First-principles data

Within rev-vdW-DF2, OH on Ir(211) with 1.8 preadsorbed CH2CHCH2 per nm² (periodic surface cell of 1.09 square nanometres) is found to have a nearest-neighbour O_ads–Ir_surf distance of 2.13 Å and an adsorbate O–H bond length of 0.98 Å.